We ran HSE06 on r2SCAN geometries on a Ga atom (with a share of the trapped electrons; neighbours O at 1.89, 1.89 and 1.95 Å; nearest metal Zn at 2.53 Å; 1.45 Å from the defect) at an O vacancy (charge 0; the missing O was bonded to 1 In, 1 Ga and 2 Zn; nearest metals Ga at 1.5 Å, Zn at 1.8 Å, In at 2.3 Å, Zn at 2.6 Å and Ga at 3.4 Å) in amorphous InGaZnO4 (cooled at 270 K/ps) (remark: such values missed their lab check; a learned potential made the glass; the structure isn't a minimum in HSE06; includes a lasting rearrangement of the glass) and found that its quadrupole coupling C_Q of ⁷¹Ga is -24.6 MHz and its field-gradient asymmetry η is 0.30.